According to DFT (r2SCAN), BiZn2VO6 in P-1 has a shear modulus of 34 GPa and a Young's modulus of 89 GPa.
According to HSE06 with spin-orbit coupling, tetragonal Ca$_2$ZnN$_2$ in I4/mmm, No. 139 has a density-of-states mass of the n side's electrons of 4.25 mₑ and a calculated excess of its least direct gap over that gap of 0.32 eV.
At the DFT (r2SCAN) level, orthorhombic InB$_3$O$_6$ in Pca2$_1$, No. 29 shows a magnetic moment of 0.0 μB per atom.
According to DFT (r2SCAN), tetragonal MgZr$_3$Pd$_{12}$ in P4/mmm, No. 123 has a volume of 16 Å³ per atom.
According to DFT (r2SCAN), orthorhombic Ce$_4$N$_3$F in Cmmm, No. 65 has a shear modulus of 71 GPa and a Young's modulus of 173 GPa.
At the DFT (r2SCAN) level, the (100) surface of ScPdSi in Pnma shows a surface energy of 1.7 J/m².
At the hybrid DFT (HSE06) level, delafossite AuAlO$_2$ in R$\bar{3}$m, No. 166 shows a formation energy of -1.9 eV per atom.
At the DFT (r2SCAN) level, pyrochlore Lu2Ti2O7 in Fd-3m shows a bulk modulus of 211 GPa.
At the DFT (r2SCAN) level, HfTi5C5 in C2/m shows a magnetic moment of 0.0 μB per atom.
At the PBE0 level, monoclinic SrAuO$_2$ in C2/m, No. 12 (remark: without LO-TO splitting) shows a highest zone-center phonon of 627 cm⁻¹.
At the r2SCAN+rVV10 level, orthorhombic LaYTe$_3$ in Cmcm, No. 63 shows a density of 6.03 g/cm³, an energy above competing phases of 5 meV/atom and a cohesive energy of 5.00 eV/atom.
At the r2SCAN, of the electrons alone, at long wavelengths level, tetragonal PbZrO$_4$ in I4$_1$/a, No. 88 shows a refractive index of 2.457 and a birefringence of 0.219.